Simulation summary

| crystal | space group | method | formation energy referenced to the P4/mmm phases of Y₂PCl₃ and Y₂PBr₃ [meV atom⁻¹] |
|---|---|---|---|
| Y₂PBr₂Cl | #123 | PBEsol | -17.20 |